Calculated properties

We ran r²SCAN on HfMo4Nb5 [P4/mmm] and found that its product of resistivity and electron mean free path along the least favourable axis is 16.2 ×10⁻¹⁶ Ω m².

We ran r²SCAN on InPt6Rh [C2/m] and found that its product of resistivity and electron mean free path along the least favourable axis is 13.6 ×10⁻¹⁶ Ω m² and its current spin polarization is 18 %.

When Ag2MgZn9 [R-3m] is calculated with r²SCAN, the product of resistivity and electron mean free path along the least favourable axis is 24.6 ×10⁻¹⁶ Ω m².

We ran r²SCAN on AgInPd3Sr [P-6m2] and found that its product of resistivity and electron mean free path along the least favourable axis is 25.7 ×10⁻¹⁶ Ω m².

We ran r²SCAN on AgAlMg14 [P4/mmm] and found that its product of resistivity and electron mean free path along the least favourable axis is 12.1 ×10⁻¹⁶ Ω m².

We ran r²SCAN on AgCu2MnS4 [I-42m] and found that its product of resistivity and electron mean free path along the least favourable axis is 25.0 ×10⁻¹⁶ Ω m² and its current spin polarization is 100 %.

We ran r²SCAN on CoInSn4 [C2/c] and found that its product of resistivity and electron mean free path along the least favourable axis is 23.0 ×10⁻¹⁶ Ω m² and its current spin polarization is 31 %.

We ran r2SCAN+rVV10 on La4PtSSe2 [P2/m] and found that its product of resistivity and electron mean free path along the least favourable axis is 43.3 ×10⁻¹⁶ Ω m².